1. α-V2O5 [Pmmn], P substituting for O (2-fold site), 10% P: r²SCAN cell spin magnetic moment 1 μB, maximum local spin moment 0.431 μB
2. Zr2NiP2 [P63/mmc], (11-20) surface, 3.7 Å film: GGA-PBEsol work function 4.11 eV